Simulation summary

PBE gives BaPdAg (space group P213) a formation enthalpy of -0.3 eV per atom.

r²SCAN predicts that CsRbAu (space group C2/m) has a formation enthalpy of -0.2 eV per atom.